AuRhNb (space group I4mm), (110) face, 9.5 Å film; WC; density of states within about 0.2 eV of the Fermi energy 0.593 states/eV per atom
Sn4Ni2Co (space group C2/m), (001) face, 15.0 Å film; HSE06 hybrid DFT; density of states within about 0.2 eV of the Fermi energy 0.328 states/eV per atom
WPt3 (space group Pmmn), (100) surface, 4.5 Å film; MS-PBEl; density of states within about 0.2 eV of the Fermi energy 0.769 states/eV per atom
Mn6CN2 (space group P-31m); HSE06 hybrid DFT; density of states within about 0.2 eV of the Fermi energy 0.341 states/eV per atom; near-E_F spin polarization -40.01 %; maximum spin magnetic moment on a single atom 2.713 μB